Calculated properties

Calculations on a neutral Ge vacancy (4-fold site) in GeS [Amm2] (24-atom cell) with r²SCAN yield a density of states within about 0.4 eV of the Fermi energy of 0.258 states/eV per atom. Calculations on the Cu_{Cr} defect in Z phase (NbCrN) (1 out of 8) with r²SCAN+rVV10 yield a density of states within about 0.4 eV of the Fermi energy of 0.424 states/eV per atom. Calculations on a neutral C interstitial in Sn2Ge3C [Cm] (30-atom cell) with r²SCAN+rVV10 yield a density of states within about 0.4 eV of the Fermi energy of 0.153 states/eV per atom. Calculations on the neutral C_{i} defect in Fe6ZnInN2 [Fm-3m] (calculated in a cell of 40 atoms) with HSE06 yield a density of states within about 0.4 eV of the Fermi energy of 0.288 states/eV per atom, a spin polarization ratio near the Fermi energy of -53.53 %, a total spin magnetic moment of the cell of 55.07 μB and a largest local spin magnetic moment μ_spin of 2.462 μB. Calculations on a neutral Fe-on-Pt antisite (next to 11 Fe and 1 Mn) in MnFe8Pt2Pd [Pm] (24-atom cell) with HSE06 (remark: not the ground state) yield a density of states within about 0.4 eV of the Fermi energy of 0.345 states/eV per atom, a spin polarization ratio near the Fermi energy of -50.54 %, a total spin magnetic moment of the cell of 61.6 μB and a largest local spin magnetic moment μ_spin of 4.009 μB. With HISS, we obtain for the Ga_{Sn} defect (10-fold site) in Pt2Sn3 [P6_3/mmc] (x_Ga = 16.7%) a density of states within about 0.4 eV of the Fermi energy of 0.226 states/eV per atom. Calculations on ordered Ge0.5Si3.5C [P1] with r²SCAN yield a density of states within about 0.4 eV of the Fermi energy of 0.043 states/eV per atom. With HSE06, we obtain for ordered Ta0.5Nb0.5W7 [Cmmm] a density of states within about 0.4 eV of the Fermi energy of 0.298 states/eV per atom.